HSE06 ΔSCF gives a Si atom (bonded to 1 H at 1.68 Å and 4 Si at 2.35 to 2.51 Å; bonded to the added H; 7.8 Å into the Si from the interface) at interstitial H (charge -1; 8.8 Å into the Si from the interface) in a stack of SiO2 on Si(001) under 1.5% biaxial tension (remark: atoms' shifts narrowly missed their lab check; one small model of the interface; the frozen core made Si's shifts 12% too large in test molecules) a core-level Si 2p binding-energy shift (relative to the same atom without the defect) of -0.46 eV.